{"formula": "bond-breaking step RhF6* → RhF5* + F* on aluminum-precovered rhodium (111), 11.9 Al nm⁻²", "case": "1.01 nm² cell", "xc": "rev-vdW-DF2", "remark": "the search may have missed a lower arrangement of the layer; further bonds break past the saddle", "Rh-F distance in the transition state (breaking bond) [Å]": 2.30, "magnitude of the transition state's imaginary frequency (rigid slab) [cm-1]": 36, "net Bader charge on the adsorbate in the transition state [e]": -2.73, "zero-point correction to the forward barrier [eV]": -0.01}